Calculated properties

[SevenNet-0 (machine-learned potential)] LaAs₂O₄I [P4/mmm]: energy of formation = -1.65 eV per atom
[MS0] A15 Mo3Pt [Pm-3n]: energy of formation = -0.14 eV per atom
[MACE-MPA-0 (machine-learned potential)] Ir₂Ti₆Ta₃Hf [R3m]: energy of formation = -0.30 eV per atom
[LDA] In₂SeBr₆ [I4/m]: energy of formation = -0.66 eV per atom